DFT results

We ran r2SCAN+U on the (110) surface of Cu(NO3)2 [I41/a] and found that its γ_surf is 0.05 J m-2. We ran r2SCAN on MnFe4Ga(01-2) [#2] and found that its γ_surf is 2.15 J m-2. When CsTb3Ni2Cu6Si6As2 [#115] is calculated with r2SCAN (remark: 4f moments left out), the magnetic moment is 0.00 μB/atom. We ran r2SCAN+U on Mg6Cr2RhV9O24 [#2] and found that its magnetic moment is 0.29 μB/atom.